Simulation summary

Mn2GaCr3O8 in R-3m
functional: r2SCAN with spin–orbit coupling
m_L(Cr) with spins along the c direction: -0.025 μ_B
Cr orbital moment for magnetization along the a axis: -0.024 μ_B

molybdenum oxide (Mo13O33) in P1, no. 1
functional: r2SCAN+U
electron m* at 15° relative to [111]: 8.2 m_e
electron m* at 24° relative to [1−11]: 9.7 m_e
electron m* at 23° relative to [11−1]: 13 m_e

sodium lithium lead oxide (Na3LiPb2O6) in C2/m, no. 12
functional: r²SCAN
formation enthalpy: -1.52 eV/atom

lithium barium scandium fluoride (LiBaScF6) in P-31c, no. 163
functional: r²SCAN
average Bader volume of Li: 3.0 Å^3
average Bader volume of Ba: 26.1 Å^3
average Bader volume of Sc: 8.1 Å^3
average Bader volume of F: 16.6 Å^3

vanadium molybdenum telluride (VMoTe4) in P-6m2, no. 187
functional: r2SCAN+rVV10
average Bader volume of V: 11.5 Å^3
average Bader volume of Mo: 16.3 Å^3
average Bader volume of Te: 31.9 Å^3

C8H16Cu4I4S4 in P4/n, no. 85
functional: r2SCAN+rVV10
energy above hull (E_hull): 51 meV per atom
cohesive energy of the solid: 3.87 eV/atom
theoretical density: 3.33 g/cm^3
formation enthalpy with spin-orbit coupling: -0.153 eV/atom

rubidium thallium oxide (Rb3Tl2O4) in C2/c, no. 15
functional: r²SCAN
electron occupation of the 2p subshell per oxygen atom: 5.0
occupied O 2p band center relative to the Fermi level: -3.13 eV

Ta-Fe-Co-Sn compound TaFeCoSn in F-43m, no. 216
functional: r²SCAN
absorption cross section per unit volume of a small sphere in water from 400 to 700 nm: 6.9 μm²/μm³
absorption cross section per unit volume of a small sphere in water from 700 to 1350 nm: 1.9 μm²/μm³

sodium lead vanadium chloride (Na2PbVCl8) in P2/m, no. 10
functional: r2SCAN+U+rVV10
formation enthalpy: -1.50 eV/atom

La-Sc-Pt-Sn compound La2ScPt4Sn3 in P-4m2, no. 115
functional: r²SCAN
⟨q_Bader⟩(La): 1.62 e
⟨q_Bader⟩(Sc): 1.57 e
⟨q_Bader⟩(Pt): -1.48 e
⟨q_Bader⟩(Sn): 0.37 e

lutetium titanium fluoride (LuTiF6) in Immm, no. 71
functional: HSE06
computed smallest valence-to-conduction band separation at the same k-point: 3.15 eV

calcium aluminum nitride (Ca6Al2N) in I4/mmm, no. 139
functional: r²SCAN
electron count per formula unit in the interstitial region: 0.52

yttrium iridium boride (YIrB4) in I4/mmm, no. 139
functional: r²SCAN
absorption cross section per unit volume of a small sphere in water from 400 to 700 nm: 11 μm²/μm³
absorption cross section per unit volume of a small sphere in water from 700 to 1350 nm: 5.1 μm²/μm³

Nb-Fe-Pt compound NbFe4Pt in F-43m, no. 216
functional: r²SCAN
imaginary part of the interband dielectric function at 3 eV: 16
imaginary part of the interband dielectric function at 5 eV: 10

La-Cu-Ga compound La5CuGa4 in P4/mmm, no. 123
functional: r²SCAN
electric field gradient V_zz at Cu: -1.84 ×10²¹ V/m²
asymmetry parameter η of the Cu EFG tensor: 0.00
unsigned quadrupole coupling constant (QCC) of Cu: 9.80 MHz
highest pure quadrupole resonance frequency of copper: 4.90 MHz

Cr-Ni-Pt compound CrNi4Pt7 in P-1, no. 2
functional: r²SCAN
atomic volume: 13.8 Å³/atom